Calculated properties

r²SCAN+rVV10 run on bare Si(100), with buckled dimers (p(2×2)), band of the twist of CH2 bonded to C and N (mixed with the wag of CH2 bonded to C and N; 4 modes per cell) at the reacting site after the step Hf(NEtMe)4 → Hf(NEtMe)3* + NEtMe*, 1.2 nm² cell (remark: not checked against measurements; this method's intensities are noisy on Si and Ge, and weak ones by twofold or more; the product may have lower forms) finished: per-cell infrared absorption intensity for light polarized normal to the surface = 1.2 km/mol
r²SCAN+rVV10 run on α-cristobalite SiO2(101) with 4.9 single silanols per nm², band of the Si-O stretch of OH bonded to Si (mixed with the bend of OH bonded to Si; motion of the slab's own bonds; 4 modes per cell) at the reacting site before the step O-H* + SiH2I2 → O-SiH2I* + HI, 1.6 nm² cell (remark: not checked against measurements) finished: per-cell infrared absorption intensity for light polarized normal to the surface = 370 km/mol